CrAg$_{3}$Te$_{4}$ (space group P$\bar{4}$3m), keeping the CrAg$_{3}$Se$_{4}$ lattice | TASK | net magnetic moment μ: 0.19 Bohr magnetons per atom
Ni2MnGa (space group I4/mmm), at 15 GPa | PBEsol+SOC | net magnetic moment μ: 0.98 Bohr magnetons per atom; vs observed: Ni2MnGa (Fm-3m) at ambient pressure: saturation moment per atom = 1.05 μB
Cs2RhCl4IBr (space group #107) | BEEF-vdW | net magnetic moment μ: 0.11 Bohr magnetons per atom
Ag$_{2}$ReF$_{6}$ (space group P$\bar{3}$m1) | HSE06 | net magnetic moment μ: 0.33 Bohr magnetons per atom